First-principles data

Compound, Symmetry, Case, Theory, Remark, Mean electron effective mass [m_e], experiment
monoclinic NbTaY2O8, "C2, #5", biaxially strained by -0.75% in the (100) plane, PBEsol, doubtful, 3.07, -
Sc2Se3, Pnma, +2% biaxial strain in the (100) plane, revTPSS, -, 0.77, -
Cd2B2O5, P-1, -, PBE, -, 0.43, -
Ba3Zr2SnO9, P4/mmm, -, PBEsol, -, 0.44, -
tetragonal TiZrSr2O6, "I4/m, #87", -2.25% uniaxial strain parallel to [110], rev-vdW-DF2, -, 0.78, -
18R-ZnS, -, -, PBEsol, -, 0.17, ZnS (hexagonal (C6v)): electron mass = 0.28 m_e (single crystal)
monoclinic BiCuBr2I2, "P2/m, #10", at p = 3 GPa, r2SCAN+rVV10, -, 0.40, -
InGaS3, Cm, +0.75% biaxial strain in the (010) plane, LDA, -, 0.16, -
monoclinic In2Si2O7, "C2/m, #12", biaxially strained by +1.5% in the (100) plane, LDA, -, 0.36, -
CdI2, -, 2D sheet, MS2, -, 0.48, -
orthorhombic AlB2N3, "Fmm2, #42", -, LAK, -, 0.65, -
monoclinic AlGaO3, "Cm, #8", biaxially strained by +1.5% in the (100) plane, WC, -, 0.31, -